Computed values

At the LDA on r2SCAN+rVV10 geometries level, an M-phase (P21/c) ZrO2 (001) film with 2 layers of metal ions and vacuum on both sides (double-sided H2O adsorption, 2 per side per 27 Å² cell) (remark: not checked against measurements) shows a relative energy (references: bulk monoclinic P21/c and free H2O, 0 K) of -323.1 meV per cation.